DFT results

When GaAl$_{2}$PAs$_{2}$ (P3m1, no. 156) is calculated with PET-OMAD-S (machine-learned potential) (remark: without LO-TO splitting), the highest-frequency Γ mode without LO–TO splitting is 417 cm-1.

We ran DFT (PBEsol) on Pt$_{2}$AuCu (P4/mmm, no. 123) (remark: without LO-TO splitting) and found that its highest-frequency Γ mode without LO–TO splitting is 197 cm-1.

We ran hybrid DFT (HSE06) on cubic Laves phase TaCr$_{2}$ (+2.25% biaxial (111) strain at constant perpendicular cell length) (remark: without LO-TO splitting) and found that its highest-frequency Γ mode without LO–TO splitting is 381 cm-1.

When ordered Ga$_{0.6}$Al$_{0.4}$Sb (Imm2, no. 44) is calculated with DFT (r2SCAN) (remark: without LO-TO splitting), the highest-frequency Γ mode without LO–TO splitting is 321 cm-1.

We ran PET-MAD-S 1.6 (machine-learned potential) on In2Al5Sb7 (R3m) (remark: without LO-TO splitting) and found that its highest-frequency Γ mode without LO–TO splitting is 320 cm-1.

When C54 titanium digermanide (biaxially strained by -0.5% in the (001) plane) is calculated with DFT-LDA (remark: without LO-TO splitting), the highest-frequency Γ mode without LO–TO splitting is 322 cm-1.

We ran DFT (PBEsol) on B2 LuZn (remark: without LO-TO splitting) and found that its highest-frequency Γ mode without LO–TO splitting is 143 cm-1.

When MgPb$_{4}$S$_{5}$ (Immm, no. 71) is calculated with PET-OMAD-S (machine-learned potential) (remark: without LO-TO splitting), the highest-frequency Γ mode without LO–TO splitting is 258 cm-1.

We ran DFT (r2SCAN) on Bi2O2Se (I4/mmm) (+0.5% uniaxial strain along [100]) (remark: without LO-TO splitting) and found that its highest-frequency Γ mode without LO–TO splitting is 432 cm-1.

When Rb$_{2}$LiYF$_{6}$ (Fm$\bar{3}$m, no. 225) is calculated with DFT (r2SCAN) (remark: without LO-TO splitting), the highest-frequency Γ mode without LO–TO splitting is 487 cm-1.

We ran BLYP on AlP (P42/mnm) (remark: without LO-TO splitting) and found that its highest-frequency Γ mode without LO–TO splitting is 438 cm-1.

We ran DFT (PBEsol) on Zr$_{5}$Te (Cmmm, no. 65) (P = 8 GPa) (remark: without LO-TO splitting) and found that its highest-frequency Γ mode without LO–TO splitting is 214 cm-1.

When CdAl2Te4 (P-42m) is calculated with DFT (PBEsol) (remark: without LO-TO splitting), the highest-frequency Γ mode without LO–TO splitting is 345 cm-1.

We ran vdW-DF2 on cesium metaniobate (CsNbO$_{3}$) (R3m, no. 160) (remark: without LO-TO splitting) and found that its highest-frequency Γ mode without LO–TO splitting is 654 cm-1.

We ran DFT (r2SCAN) on Sr$_{2}$ScNbO$_{6}$ (C2/m, no. 12) (remark: without LO-TO splitting) and found that its highest-frequency Γ mode without LO–TO splitting is 819 cm-1.

We ran DFT-LDA on Tl$_{2}$Ga$_{2}$S$_{3}$Te (P3m1, no. 156) (remark: without LO-TO splitting) and found that its highest-frequency Γ mode without LO–TO splitting is 276 cm-1.

When Cs$_{3}$Ag$_{3}$P$_{2}$ (R$\bar{3}$m, no. 166) is calculated with DFT (r2SCAN) (remark: without LO-TO splitting), the highest-frequency Γ mode without LO–TO splitting is 299 cm-1.

When In$_{2}$Ga$_{2}$P$_{3}$Sb (Cmm2, no. 35) is calculated with DFT (PBEsol) (remark: without LO-TO splitting), the highest-frequency Γ mode without LO–TO splitting is 320 cm-1.

When CaYPd4In2 (P-6m2) is calculated with MACE-MPA-0 (machine-learned potential) (remark: without LO-TO splitting), the highest-frequency Γ mode without LO–TO splitting is 173 cm-1.

We ran CHGNet 0.3.0+D3(BJ) (machine-learned potential) on Rb$_{4}$HClBr$_{2}$ (P2/m, no. 10) (remark: without LO-TO splitting) and found that its highest-frequency Γ mode without LO–TO splitting is 542 cm-1.

When ordered Hf$_{1.5}$Ti$_{0.5}$Pb (Fmm2, no. 42) is calculated with DFT (PBEsol) (remark: without LO-TO splitting), the highest-frequency Γ mode without LO–TO splitting is 245 cm-1.

When BaMgAl$_{3}$ (I$\bar{4}$m2, no. 119) (+1% [100] uniaxial strain) is calculated with DFT (r2SCAN) (remark: without LO-TO splitting), the highest-frequency Γ mode without LO–TO splitting is 310 cm-1.

We ran PET-OMat-S (machine-learned potential) on MoTi2SiC4 (P3m1) (remark: without LO-TO splitting) and found that its highest-frequency Γ mode without LO–TO splitting is 761 cm-1.

When α-sodium azide is calculated with DFT (PBEsol) (remark: without LO-TO splitting), the highest-frequency Γ mode without LO–TO splitting is 2212 cm-1.

We ran hybrid DFT (HSE06) on Cr$_{6}$N (P$\bar{3}$1m, no. 162) (in the Cr$_{6}$O lattice) (remark: without LO-TO splitting) and found that its highest-frequency Γ mode without LO–TO splitting is 674 cm-1.

When CaAgSb (P63mc) is calculated with DFT (r2SCAN) (remark: without LO-TO splitting), the highest-frequency Γ mode without LO–TO splitting is 218 cm-1.

When BaBiAsO6 (P312) is calculated with BEEF-vdW (remark: without LO-TO splitting), the highest-frequency Γ mode without LO–TO splitting is 608 cm-1.

We ran PET-OMat-S (machine-learned potential) on YCoSi (P4/nmm, no. 129) (remark: without LO-TO splitting) and found that its highest-frequency Γ mode without LO–TO splitting is 359 cm-1.

We ran HSE06+D3(BJ) on PdPtSn2S8 (P-1) (+2.4% biaxial strain in the (100) plane) (remark: without LO-TO splitting) and found that its highest-frequency Γ mode without LO–TO splitting is 353 cm-1.

We ran DFT-LDA on LiAgTe (F$\bar{4}$3m, no. 216) (remark: without LO-TO splitting) and found that its highest-frequency Γ mode without LO–TO splitting is 220 cm-1.

We ran SevenNet-0 (machine-learned potential) on RuCu$_{3}$ (Pm$\bar{3}$m, no. 221) (remark: without LO-TO splitting) and found that its highest-frequency Γ mode without LO–TO splitting is 243 cm-1.

When Sc2GeSe (R-3m) (+1.12% shear strain between [0001] and [1-100]) is calculated with hybrid DFT (HSE06) (remark: without LO-TO splitting), the highest-frequency Γ mode without LO–TO splitting is 265 cm-1.